r²SCAN run on Al₂GeHf (I4/mmm), (001) face finished: specific surface energy = 1.3 J m⁻²
r²SCAN+rVV10 run on RbS₄Se (P1̄), (111̄) face (remark: perhaps lowered by a distortion) finished: specific surface energy = 0.2 J m⁻²
r²SCAN run on Sc17B36Te (R-3m), (01-12) surface finished: specific surface energy = 2.1 J m⁻²
r²SCAN+D4 run on SbSe₂ (C2/m), (115̄) face finished: specific surface energy = 0.3 J m⁻²
r²SCAN run on Ca₇O₃₂PtZn₂₄ (P1), (11̄1) face finished: specific surface energy = 0.8 J m⁻²
GGA-PBEsol run on L21 Ni₂SnTi, (110) face, spin polarisation off finished: specific surface energy = 1.7 J m⁻²
r²SCAN+rVV10 run on Ag3SbSe4 (I-42m), (101) surface (remark: perhaps lowered by a distortion) finished: specific surface energy = 0.3 J m⁻²
r²SCAN+rVV10 run on Ga₄GeSb₂Se (I4̄), (100) face finished: specific surface energy = 0.8 J m⁻²
r²SCAN run on Cs₈F₄₈H₈Hg₇Ti (Cm), (110) face finished: specific surface energy = 0.2 J m⁻²
GGA-PBEsol run on Pd₂Si₂Y (I4/mmm), (102) face finished: specific surface energy = 1.6 J m⁻²
r²SCAN run on O₅Rb₂Se₂ (P1), (11̄0) face finished: specific surface energy = 0.2 J m⁻²
r²SCAN run on ThFe2Co3 (Cmmm), (110) surface finished: specific surface energy = 1.8 J m⁻²
r²SCAN+rVV10 run on BiS₂Sc (P2₁/m), (100) face finished: specific surface energy = 0.5 J m⁻²
r²SCAN+rVV10 run on half-Heusler RhSbZr, (100) face finished: specific surface energy = 2.0 J m⁻²
r²SCAN run on GeRb₂S₃ (C2/m), (111̄) face finished: specific surface energy = 0.2 J m⁻²
r²SCAN run on Fe₈Ga₇NiO₄₈Te₈ (C2), (111̄) face finished: specific surface energy = 1.0 J m⁻²